Simulation summary

aminated m-HfO2(001) with 3.8 bridging NH2/nm² and 3.8 bridging OH/nm², Mo(CO)6 adsorbed, 1.06 nm² cell
functional: r²SCAN+rVV10
remark: the slab has a lower form
shortest oxygen–hafnium distance, from the molecule to the surface: 3.01 angstrom
Bader charge of the adsorbate: -0.03 e